First-principles data

* Sr2IrSi (R3m): r2SCAN+rVV10 states at the Fermi level 0.81 per eV per atom
* Ti4MnPd3 (P4/mmm): r2SCAN states at the Fermi level 0.73 per eV per atom